Simulation summary

| Compound | Symmetry | Case | Theory | Defect formation energy [eV] |
|---|---|---|---|---|
| La2Ir2O7 | Pnnm | neutral O vacancy, O-rich | r2SCAN meta-GGA | 2.73 |